Calculated properties

compound; space group; theory; result
Rh2RuLaB; P4/mmm; DFT-r2SCAN; mean interband ε″ (800–2500 nm) 23
(H3O)LiSO4; Pna21; DFT-r2SCAN; K0 35 GPa
NiIr2Ge4; C2/m; DFT-r2SCAN; "nickel electric field gradient (Vzz) -2.83 ×10²¹ V/m²; asymmetry parameter η of the Ni EFG tensor 0.72; magnitude of the Ni quadrupole coupling constant 11.1 MHz; highest Ni NQR frequency 5.99 MHz"
RuO2 (ruthenium dioxide); P4_2/mnm; DFT-r2SCAN; "average Bader charge of Ru 1.89 e; average Bader charge of O -0.94 e"
Cs2AsH; Cmcm; r2SCAN+rVV10 shifted to the HSE06 gap; "computed absorption edge offset above Eg 0.58 eV; photon energy hν at the 10 per micron onset of direct absorption 2.52 eV; direct optical absorption coefficient α at λ = 589 nm 0.23 per μm; ideal solar cell efficiency for a 0.5 μm thick absorber with direct absorption only 13.5 %"
CdK6Te4; P6_3mc; r2SCAN+rVV10; "average Bader charge of K 0.78 e; average Bader charge of Cd 0.52 e; average Bader charge of Te -1.30 e"
Ca2Rh5ZnAs2; P4/mbm; DFT-r2SCAN; "occupation n_4p per As atom 3.6; As 4p-band center vs. EF (occupied states) -5.14 eV"
Ti2NiS4; Cm; DFT-r2SCAN; computed energy band gap 0.0 eV